Computed values

formula & case & theory & remark & result \\
\hline
wurtzite AlN & $\mathrm{Fe_{Al}}$ center, charge state 0, 5 unpaired spins, defect concentration 1e20 cm⁻³ & PBEsol (partly with r²SCAN force constants) + T-matrix and Boltzmann transport & the same calculation in r2SCAN missed its lab check; leaves out scattering by the defect's spin or reorientation & lattice thermal conductivity at 300 K (perpendicular to c) 180 W/(m K); lattice thermal conductivity at 300 K (along c) 174 W/(m K) \\
ceria (CeO$_2$) & $\mathrm{Mg_{Ce}}$ center & DD-RSH-CAM & this charge state isn't settled & distance from the Mg atom to its nearest neighbour, O (charge 0) 2.05 Å; displacement of the Mg atom from the lattice site (charge 0) 0.51 Å; distance from the Mg atom to its nearest neighbour, O (charge -2) 2.36 Å; displacement of the Mg atom from the lattice site (charge -2) 0.03 Å \\